Relaxed structures from a DFT study of interstitial O at the threading edge (a-type) dislocation in GaN (P63mc)

They can include metastable forms and reference structures, such as a clean host or a free molecule. Learned potentials proposed many of the starting structures, and made any amorphous part.

The defect in the perfect supercell (Ga336N336O, charge +2, net moment 2 μB), relaxed in r2SCAN:
673
Lattice="17.5099 -19.2996 0 20.6935 19.2996 0 0 0 10.3674" pbc="T T T"
Ga 19.09 -14.652 0.013
Ga 15.865 -14.624 0.009
Ga 14.303 -11.913 0.002
Ga 17.497 -11.911 0.007
Ga 20.688 -11.907 0.005
Ga 23.909 -11.904 0.002
Ga 15.91 -9.169 -0.001
Ga 19.098 -9.165 0
Ga 22.291 -9.166 0.001
Ga 1.589 -1.246 0.028
Ga 6.405 1.833 0.001
Ga 9.567 1.841 0
Ga 34.98 1.845 0.001
Ga 7.988 4.614 0.002
Ga 33.41 4.607 0.001
Ga 9.568 7.367 -0.001
Ga 17.28 -17.26 0.134
Ga 3.409 2.029 0.132
N 11.14 -11.943 1.948
N 9.549 -9.188 1.945
N 12.73 -9.181 1.949
N 7.958 -6.433 1.943
N 11.139 -6.428 1.946
N 14.324 -6.426 1.948
N 17.509 -6.427 1.949
N 20.695 -6.428 1.95
N 23.88 -6.429 1.948
N 27.064 -6.429 1.946
N 30.247 -6.431 1.945
N 6.366 -3.677 1.944
N 9.548 -3.672 1.946
N 12.732 -3.671 1.946
N 15.917 -3.672 1.946
N 19.102 -3.672 1.946
N 22.287 -3.673 1.946
N 25.471 -3.674 1.945
N 28.655 -3.674 1.945
N 31.838 -3.675 1.944
N 1.596 -0.923 1.926
N 4.778 -0.911 1.947
N 11.139 -0.914 1.948
N 14.324 -0.916 1.946
N 17.509 -0.917 1.945
N 20.694 -0.918 1.944
N 23.878 -0.918 1.944
N 27.063 -0.918 1.944
N 30.247 -0.918 1.946
N 33.43 -0.916 1.949
N 36.611 -0.913 1.944
N 12.733 1.841 1.948
N 15.917 1.839 1.945
N 19.101 1.837 1.943
N 22.286 1.837 1.942
N 25.47 1.837 1.943
N 28.653 1.838 1.945
N 31.835 1.841 1.949
N 14.325 4.596 1.946
N 17.509 4.593 1.943
N 20.693 4.591 1.942
N 23.878 4.591 1.942
N 27.062 4.593 1.943
N 30.245 4.596 1.947
N 15.918 7.349 1.943
N 19.101 7.346 1.941
N 22.285 7.345 1.941
N 25.47 7.346 1.942
N 12.735 7.354 1.947
N 28.653 7.35 1.944
N 11.146 10.113 1.947
N 14.328 10.109 1.944
N 17.509 10.102 1.941
N 20.693 10.099 1.94
N 23.878 10.099 1.94
N 27.062 10.103 1.942
N 15.919 12.865 1.942
N 19.1 12.854 1.94
N 22.286 12.853 1.938
N 25.471 12.855 1.941
N 17.512 15.622 1.942
N 20.693 15.607 1.934
N 23.88 15.607 1.935
N 17.471 -17.421 2.033
N 15.911 -14.679 1.963
N 19.113 -14.682 1.968
O 22.294 -14.681 1.968
N 14.319 -11.932 1.955
N 17.508 -11.934 1.961
N 20.697 -11.946 1.961
N 23.885 -11.945 1.958
N 15.915 -9.18 1.952
N 19.102 -9.183 1.954
N 22.288 -9.185 1.955
N 25.474 -9.184 1.951
N 7.955 -0.913 1.952
N 9.549 1.846 1.954
N 35.014 1.846 1.954
N 3.24 1.887 2.034
N 6.366 1.852 1.957
N 7.952 4.609 1.958
N 11.141 4.601 1.95
N 33.426 4.602 1.954
N 9.553 7.358 1.953
Ga 14.313 -15.614 2.599
Ga 17.488 -15.568 2.637
Ga 12.725 -12.857 2.592
Ga 15.902 -12.836 2.604
Ga 19.09 -12.83 2.613
Ga 22.294 -12.756 2.632
Ga 11.139 -10.104 2.587
Ga 14.318 -10.091 2.592
Ga 17.503 -10.086 2.596
Ga 20.691 -10.077 2.599
Ga 23.888 -10.079 2.597
Ga 27.07 -10.098 2.591
Ga 9.551 -7.353 2.584
Ga 12.732 -7.343 2.587
Ga 15.915 -7.338 2.589
Ga 19.101 -7.335 2.591
Ga 22.288 -7.335 2.59
Ga 25.474 -7.338 2.588
Ga 28.656 -7.346 2.585
Ga 4.784 -4.617 2.583
Ga 7.963 -4.602 2.584
Ga 11.144 -4.592 2.586
Ga 14.326 -4.588 2.586
Ga 17.51 -4.585 2.586
Ga 20.695 -4.584 2.586
Ga 23.879 -4.585 2.586
Ga 27.063 -4.588 2.584
Ga 30.244 -4.594 2.583
Ga 3.206 -1.865 2.575
Ga 6.376 -1.851 2.589
Ga 9.557 -1.841 2.588
Ga 12.737 -1.835 2.586
Ga 15.919 -1.833 2.585
Ga 19.103 -1.832 2.584
Ga 22.286 -1.832 2.583
Ga 25.469 -1.834 2.583
Ga 28.652 -1.836 2.584
Ga 31.831 -1.84 2.585
Ga 35.01 -1.847 2.585
Ga 1.584 0.927 2.558
Ga 4.813 0.898 2.632
Ga 7.981 0.911 2.599
Ga 11.152 0.919 2.59
Ga 14.33 0.921 2.585
Ga 17.512 0.921 2.583
Ga 20.694 0.921 2.582
Ga 23.877 0.92 2.582
Ga 27.059 0.92 2.583
Ga 30.239 0.919 2.586
Ga 33.413 0.919 2.592
Ga 36.571 0.907 2.62
Ga 6.448 3.646 2.63
Ga 9.57 3.68 2.596
Ga 12.742 3.678 2.588
Ga 15.921 3.676 2.584
Ga 19.103 3.674 2.582
Ga 22.286 3.674 2.581
Ga 25.468 3.674 2.582
Ga 28.65 3.675 2.584
Ga 31.829 3.679 2.59
Ga 11.153 6.44 2.591
Ga 14.33 6.433 2.585
Ga 17.511 6.429 2.582
Ga 20.694 6.427 2.58
Ga 23.877 6.427 2.58
Ga 27.06 6.429 2.582
Ga 30.241 6.434 2.586
Ga 7.978 6.452 2.605
Ga 12.739 9.194 2.586
Ga 15.918 9.185 2.582
Ga 19.101 9.181 2.58
Ga 22.285 9.179 2.579
Ga 25.47 9.181 2.581
Ga 28.653 9.186 2.583
Ga 14.326 11.946 2.583
Ga 17.505 11.936 2.581
Ga 20.691 11.931 2.579
Ga 23.879 11.931 2.579
Ga 27.066 11.935 2.582
Ga 15.914 14.699 2.582
Ga 19.092 14.685 2.581
Ga 22.284 14.681 2.577
Ga 20.668 17.437 2.574
Ga 20.636 -15.604 2.664
N 12.735 -12.862 4.544
N 11.143 -10.107 4.539
N 14.325 -10.099 4.544
N 17.51 -10.098 4.548
N 20.696 -10.101 4.549
N 23.878 -10.102 4.547
N 27.061 -10.105 4.543
N 9.552 -7.351 4.537
N 12.734 -7.345 4.539
N 15.918 -7.344 4.541
N 19.103 -7.344 4.543
N 22.287 -7.345 4.542
N 25.47 -7.347 4.54
N 28.653 -7.349 4.538
N 4.783 -4.608 4.533
N 7.961 -4.596 4.536
N 11.142 -4.591 4.538
N 14.325 -4.589 4.538
N 17.51 -4.589 4.539
N 20.694 -4.59 4.539
N 23.878 -4.591 4.538
N 27.062 -4.592 4.537
N 30.245 -4.594 4.536
N 3.205 -1.86 4.513
N 6.368 -1.839 4.542
N 9.549 -1.834 4.54
N 12.732 -1.834 4.539
N 15.917 -1.834 4.537
N 19.101 -1.834 4.537
N 22.286 -1.835 4.536
N 25.47 -1.836 4.536
N 28.655 -1.836 4.537
N 31.838 -1.838 4.538
N 35.02 -1.841 4.538
N 1.596 0.915 4.531
N 7.958 0.925 4.549
N 11.141 0.922 4.542
N 14.324 0.921 4.538
N 17.509 0.921 4.536
N 20.693 0.92 4.535
N 23.878 0.92 4.535
N 27.062 0.919 4.536
N 30.246 0.92 4.538
N 33.428 0.921 4.545
N 9.547 3.681 4.547
N 12.732 3.678 4.54
N 15.916 3.676 4.536
N 19.101 3.675 4.534
N 22.286 3.674 4.534
N 25.47 3.675 4.535
N 28.655 3.676 4.537
N 31.838 3.677 4.542
N 11.142 6.436 4.543
N 14.324 6.432 4.537
N 17.508 6.43 4.534
N 20.693 6.429 4.533
N 23.878 6.429 4.533
N 27.063 6.43 4.535
N 30.246 6.433 4.538
N 12.734 9.191 4.538
N 15.915 9.186 4.535
N 19.1 9.184 4.532
N 22.285 9.184 4.532
N 25.471 9.184 4.533
N 28.656 9.187 4.536
N 14.325 11.946 4.535
N 17.505 11.94 4.533
N 20.692 11.938 4.531
N 23.879 11.938 4.531
N 27.066 11.94 4.534
N 15.917 14.702 4.535
N 19.095 14.692 4.531
N 22.286 14.693 4.528
N 20.675 17.44 4.511
N 14.329 -15.62 4.551
N 17.514 -15.596 4.572
N 20.703 -15.593 4.574
N 15.916 -12.853 4.554
N 19.102 -12.853 4.562
N 22.288 -12.861 4.553
N 4.791 0.914 4.567
N 36.599 0.914 4.559
N 6.36 3.684 4.552
N 7.96 6.439 4.553
Ga 17.486 -17.447 5.146
Ga 1.591 -0.98 5.093
Ga 15.898 -14.683 5.2
Ga 19.092 -14.674 5.22
Ga 22.3 -14.683 5.214
Ga 11.137 -11.943 5.179
Ga 14.314 -11.931 5.186
Ga 17.499 -11.924 5.194
Ga 20.687 -11.923 5.199
Ga 23.895 -11.925 5.195
Ga 9.549 -9.19 5.176
Ga 12.728 -9.181 5.18
Ga 15.912 -9.175 5.184
Ga 19.098 -9.172 5.186
Ga 22.289 -9.172 5.187
Ga 25.478 -9.176 5.183
Ga 7.96 -6.439 5.175
Ga 11.141 -6.43 5.177
Ga 14.324 -6.424 5.179
Ga 17.508 -6.421 5.18
Ga 20.694 -6.42 5.181
Ga 23.881 -6.422 5.18
Ga 27.065 -6.425 5.178
Ga 30.246 -6.431 5.175
Ga 6.372 -3.688 5.176
Ga 9.553 -3.678 5.177
Ga 12.735 -3.672 5.177
Ga 15.918 -3.669 5.177
Ga 19.102 -3.668 5.177
Ga 22.287 -3.668 5.177
Ga 25.471 -3.67 5.176
Ga 28.654 -3.673 5.176
Ga 31.835 -3.677 5.175
Ga 4.782 -0.939 5.187
Ga 7.965 -0.924 5.183
Ga 11.146 -0.918 5.18
Ga 14.328 -0.916 5.177
Ga 17.511 -0.915 5.176
Ga 20.694 -0.915 5.175
Ga 23.878 -0.916 5.175
Ga 27.061 -0.917 5.175
Ga 30.242 -0.918 5.176
Ga 33.423 -0.922 5.178
Ga 36.603 -0.931 5.183
Ga 3.203 1.844 5.155
Ga 6.382 1.835 5.206
Ga 9.562 1.84 5.186
Ga 12.74 1.84 5.179
Ga 15.921 1.839 5.176
Ga 19.103 1.838 5.174
Ga 22.286 1.838 5.173
Ga 25.468 1.838 5.174
Ga 28.65 1.838 5.176
Ga 31.829 1.84 5.18
Ga 35.004 1.843 5.195
Ga 7.976 4.609 5.196
Ga 11.152 4.601 5.183
Ga 14.331 4.596 5.177
Ga 17.512 4.593 5.174
Ga 20.694 4.591 5.173
Ga 23.877 4.591 5.173
Ga 27.059 4.593 5.174
Ga 30.24 4.596 5.178
Ga 33.419 4.602 5.184
Ga 15.92 7.349 5.174
Ga 19.102 7.345 5.172
Ga 22.285 7.344 5.172
Ga 25.469 7.345 5.173
Ga 28.651 7.349 5.175
Ga 9.565 7.364 5.186
Ga 12.742 7.356 5.178
Ga 11.149 10.117 5.179
Ga 14.329 10.109 5.175
Ga 17.509 10.1 5.172
Ga 20.693 10.096 5.171
Ga 23.878 10.095 5.171
Ga 27.062 10.099 5.173
Ga 19.098 12.848 5.17
Ga 22.285 12.845 5.169
Ga 25.473 12.847 5.171
Ga 15.917 12.861 5.173
Ga 17.505 15.614 5.173
Ga 20.687 15.594 5.164
Ga 23.882 15.591 5.165
N 1.593 -1.017 7.026
N 17.508 -17.452 7.116
N 15.916 -14.694 7.149
N 11.142 -11.944 7.132
N 14.322 -11.937 7.137
N 17.51 -11.936 7.145
N 20.696 -11.937 7.149
N 23.881 -11.937 7.144
N 9.55 -9.189 7.129
N 12.731 -9.183 7.132
N 15.916 -9.181 7.136
N 19.102 -9.182 7.138
N 22.288 -9.182 7.138
N 25.473 -9.183 7.135
N 7.959 -6.434 7.128
N 11.14 -6.428 7.129
N 14.324 -6.427 7.131
N 17.509 -6.427 7.133
N 20.695 -6.427 7.133
N 23.88 -6.428 7.132
N 27.064 -6.429 7.13
N 30.246 -6.431 7.128
N 6.367 -3.677 7.129
N 9.549 -3.673 7.13
N 12.732 -3.672 7.13
N 15.917 -3.672 7.13
N 19.102 -3.672 7.13
N 22.287 -3.673 7.129
N 25.471 -3.673 7.129
N 28.655 -3.674 7.128
N 31.838 -3.675 7.128
N 4.768 -0.919 7.143
N 7.954 -0.916 7.136
N 11.139 -0.916 7.132
N 14.324 -0.916 7.13
N 17.509 -0.917 7.128
N 20.694 -0.918 7.128
N 23.879 -0.918 7.127
N 27.063 -0.918 7.128
N 30.248 -0.918 7.129
N 33.433 -0.918 7.132
N 36.62 -0.92 7.139
N 3.185 1.849 7.123
N 9.548 1.842 7.138
N 12.732 1.84 7.132
N 15.917 1.838 7.128
N 19.101 1.837 7.127
N 22.286 1.837 7.126
N 25.471 1.837 7.127
N 28.655 1.838 7.129
N 31.839 1.84 7.133
N 35.026 1.842 7.148
N 7.958 4.6 7.146
N 11.142 4.598 7.135
N 14.325 4.595 7.129
N 17.509 4.592 7.127
N 20.693 4.591 7.125
N 23.878 4.591 7.125
N 27.062 4.592 7.127
N 30.246 4.595 7.13
N 33.428 4.6 7.137
N 15.917 7.348 7.127
N 19.101 7.345 7.125
N 22.286 7.344 7.124
N 25.47 7.346 7.125
N 28.654 7.349 7.128
N 9.553 7.357 7.138
N 12.735 7.354 7.131
N 11.145 10.113 7.131
N 14.327 10.109 7.128
N 17.508 10.1 7.124
N 20.693 10.097 7.123
N 23.878 10.097 7.123
N 27.063 10.101 7.125
N 19.098 12.849 7.121
N 22.286 12.847 7.121
N 25.473 12.849 7.122
N 15.919 12.864 7.126
N 17.511 15.621 7.127
N 20.688 15.592 7.116
N 23.883 15.592 7.117
N 19.104 -14.694 7.169
N 22.289 -14.694 7.162
N 6.362 1.844 7.157
Ga 1.584 0.838 7.45
Ga 3.19 -1.883 7.744
Ga 20.682 17.418 7.742
Ga 14.316 -15.616 7.781
Ga 17.5 -15.61 7.781
Ga 20.691 -15.612 7.782
Ga 12.727 -12.858 7.774
Ga 15.908 -12.844 7.778
Ga 19.096 -12.838 7.79
Ga 22.292 -12.834 7.777
Ga 11.14 -10.105 7.77
Ga 14.32 -10.094 7.773
Ga 17.505 -10.088 7.778
Ga 20.694 -10.083 7.779
Ga 23.884 -10.086 7.776
Ga 27.068 -10.098 7.773
Ga 9.552 -7.353 7.767
Ga 12.732 -7.344 7.77
Ga 15.916 -7.339 7.772
Ga 19.101 -7.335 7.773
Ga 22.288 -7.335 7.773
Ga 25.474 -7.338 7.771
Ga 28.655 -7.346 7.769
Ga 4.787 -4.623 7.758
Ga 7.964 -4.601 7.767
Ga 11.144 -4.593 7.769
Ga 14.326 -4.588 7.769
Ga 17.51 -4.585 7.77
Ga 20.694 -4.584 7.77
Ga 23.879 -4.585 7.769
Ga 27.063 -4.588 7.768
Ga 30.244 -4.594 7.767
Ga 6.373 -1.848 7.773
Ga 9.556 -1.841 7.771
Ga 12.737 -1.836 7.769
Ga 15.919 -1.833 7.768
Ga 19.103 -1.832 7.768
Ga 22.286 -1.832 7.767
Ga 25.47 -1.834 7.767
Ga 28.652 -1.836 7.767
Ga 31.833 -1.84 7.768
Ga 35.014 -1.846 7.77
Ga 4.77 0.913 7.776
Ga 7.971 0.914 7.775
Ga 11.15 0.919 7.772
Ga 14.33 0.92 7.769
Ga 17.512 0.921 7.767
Ga 20.694 0.921 7.766
Ga 23.877 0.92 7.766
Ga 27.06 0.92 7.766
Ga 30.241 0.919 7.768
Ga 33.42 0.917 7.771
Ga 36.611 0.917 7.773
Ga 6.382 3.682 7.783
Ga 9.563 3.678 7.777
Ga 12.741 3.677 7.771
Ga 15.921 3.675 7.767
Ga 19.103 3.674 7.765
Ga 22.286 3.673 7.765
Ga 25.469 3.674 7.765
Ga 28.65 3.675 7.768
Ga 31.831 3.678 7.772
Ga 7.971 6.447 7.779
Ga 11.151 6.438 7.773
Ga 14.33 6.432 7.768
Ga 17.511 6.428 7.765
Ga 20.694 6.426 7.764
Ga 23.877 6.426 7.764
Ga 27.06 6.428 7.766
Ga 30.242 6.433 7.769
Ga 12.738 9.193 7.769
Ga 15.917 9.184 7.765
Ga 19.1 9.18 7.763
Ga 22.285 9.178 7.762
Ga 25.471 9.179 7.764
Ga 28.654 9.184 7.766
Ga 14.326 11.946 7.766
Ga 17.504 11.933 7.763
Ga 20.69 11.928 7.761
Ga 23.88 11.928 7.761
Ga 27.067 11.933 7.764
Ga 15.913 14.699 7.765
Ga 19.089 14.677 7.757
Ga 22.284 14.674 7.755
N 1.589 0.417 9.364
N 14.322 -15.613 9.737
N 17.473 -15.524 9.74
N 12.732 -12.858 9.728
N 15.904 -12.816 9.73
N 19.102 -12.833 9.743
N 22.301 -12.812 9.748
N 11.143 -10.105 9.723
N 14.32 -10.087 9.726
N 17.509 -10.088 9.731
N 20.695 -10.089 9.733
N 23.884 -10.087 9.73
N 27.063 -10.103 9.726
N 9.553 -7.351 9.72
N 12.732 -7.342 9.722
N 15.917 -7.339 9.725
N 19.102 -7.339 9.726
N 22.287 -7.34 9.726
N 25.472 -7.341 9.724
N 28.653 -7.349 9.722
N 4.802 -4.632 9.711
N 7.962 -4.595 9.72
N 11.142 -4.59 9.721
N 14.325 -4.587 9.722
N 17.509 -4.587 9.722
N 20.694 -4.587 9.722
N 23.879 -4.588 9.722
N 27.063 -4.59 9.721
N 30.245 -4.594 9.72
N 3.226 -1.925 9.707
N 6.364 -1.834 9.726
N 9.549 -1.835 9.724
N 12.733 -1.834 9.722
N 15.917 -1.833 9.721
N 19.101 -1.834 9.72
N 22.286 -1.834 9.72
N 25.471 -1.835 9.72
N 28.655 -1.836 9.72
N 31.838 -1.838 9.721
N 35.024 -1.835 9.723
N 4.771 0.933 9.742
N 7.966 0.92 9.73
N 11.143 0.921 9.725
N 14.325 0.921 9.722
N 17.509 0.921 9.72
N 20.693 0.92 9.719
N 23.878 0.92 9.718
N 27.062 0.919 9.719
N 30.244 0.919 9.721
N 33.421 0.917 9.724
N 36.62 0.935 9.738
N 9.552 3.68 9.731
N 12.734 3.677 9.724
N 15.917 3.675 9.72
N 19.101 3.675 9.718
N 22.286 3.674 9.717
N 25.47 3.674 9.718
N 28.654 3.675 9.72
N 31.835 3.677 9.725
N 7.963 6.443 9.733
N 11.144 6.436 9.726
N 14.324 6.431 9.721
N 17.508 6.429 9.718
N 20.693 6.428 9.716
N 23.878 6.428 9.717
N 27.063 6.429 9.718
N 30.246 6.432 9.722
N 12.734 9.191 9.722
N 15.913 9.183 9.718
N 19.098 9.181 9.716
N 22.285 9.181 9.715
N 25.472 9.182 9.717
N 28.657 9.185 9.719
N 14.324 11.946 9.719
N 17.499 11.931 9.715
N 20.689 11.931 9.714
N 23.882 11.931 9.715
N 27.072 11.932 9.716
N 15.915 14.703 9.718
N 19.076 14.666 9.71
N 22.285 14.675 9.712
N 20.65 17.373 9.705
N 20.738 -15.522 9.759
N 6.374 3.688 9.758
N 1.596 1.457 10.084
Ga 22.337 -14.623 10.294
Ga 11.134 -11.941 10.363
Ga 9.548 -9.19 10.36
Ga 12.725 -9.175 10.363
Ga 25.483 -9.168 10.364
Ga 7.961 -6.439 10.358
Ga 11.14 -6.428 10.361
Ga 14.323 -6.422 10.362
Ga 17.508 -6.418 10.363
Ga 20.695 -6.417 10.364
Ga 23.882 -6.419 10.363
Ga 27.067 -6.423 10.361
Ga 30.246 -6.431 10.359
Ga 6.374 -3.688 10.358
Ga 9.554 -3.678 10.361
Ga 12.735 -3.672 10.361
Ga 15.918 -3.668 10.361
Ga 19.102 -3.667 10.361
Ga 22.287 -3.667 10.36
Ga 25.471 -3.669 10.36
Ga 28.654 -3.672 10.359
Ga 31.833 -3.678 10.359
Ga 4.774 -0.935 10.366
Ga 7.966 -0.927 10.365
Ga 11.147 -0.919 10.363
Ga 14.328 -0.916 10.361
Ga 17.511 -0.915 10.359
Ga 20.695 -0.915 10.359
Ga 23.878 -0.915 10.358
Ga 27.061 -0.917 10.359
Ga 30.242 -0.919 10.36
Ga 33.422 -0.923 10.363
Ga 36.61 -0.928 10.363
Ga 12.742 1.84 10.362
Ga 15.921 1.839 10.359
Ga 19.103 1.838 10.358
Ga 22.286 1.838 10.357
Ga 25.468 1.838 10.358
Ga 28.648 1.838 10.359
Ga 31.823 1.84 10.364
Ga 11.156 4.601 10.364
Ga 14.332 4.595 10.36
Ga 17.512 4.592 10.358
Ga 20.694 4.591 10.356
Ga 23.877 4.59 10.356
Ga 27.059 4.592 10.358
Ga 30.238 4.596 10.362
Ga 15.92 7.347 10.358
Ga 19.102 7.343 10.356
Ga 22.285 7.342 10.355
Ga 25.469 7.343 10.356
Ga 28.651 7.348 10.359
Ga 12.742 7.356 10.361
Ga 11.151 10.117 10.362
Ga 14.329 10.109 10.358
Ga 17.506 10.094 10.356
Ga 20.692 10.09 10.354
Ga 23.878 10.09 10.355
Ga 27.064 10.094 10.357
Ga 19.089 12.831 10.355
Ga 22.285 12.83 10.353
Ga 25.481 12.83 10.356
Ga 15.916 12.861 10.356
Ga 20.662 15.534 10.352
Ga 23.906 15.533 10.353
Ga 17.502 15.614 10.356
